Zn$_{2}$FeH$_{6}$ (zinc iron hydride) (Fm$\bar{3}$m) by DFT-PBEsol (remark: doubtful) => hole effective mass m$_{h}$* harmonically averaged over directions 4.621 m₀
CsRbNa$_{2}$Se$_{2}$ (cesium rubidium sodium selenide) (P4mm) by TASK => hole effective mass m$_{h}$* harmonically averaged over directions 1.462 m₀
Zn$_{4}$SnSiO$_{8}$ (I$\bar{4}$) by DFT-r2SCAN (remark: doubtful) => hole effective mass m$_{h}$* harmonically averaged over directions 3.010 m₀
Li2BaCdSb2 (C2/m) by DFT-r2SCAN (remark: doubtful: the gap is so narrow that the bands may be inverted) => hole effective mass m$_{h}$* harmonically averaged over directions 0.279 m₀